Computed values

rev-vdW-DF2 with spin-orbit coupling run on 2L SnSe2 with antiparallel AbC-AcB stacking order, strain: -2% biaxial, stacking order: bottom → top, anions: uppercase (remark: not checked against measurements) finished: valence band maximum at the Γ point with respect to the top-surface vacuum level = -5.803 eV, fraction of the VBM state localized on layer 1 from the bottom = 66 %, fraction of the VBM state localized on layer 2 from the bottom = 34 %, M-point conduction-band minimum (CBM) measured from the upper-surface vacuum level = -5.431 eV, CBM weight on layer 1 from the bottom = 35 %, CBM weight on layer 2 from the bottom = 65 %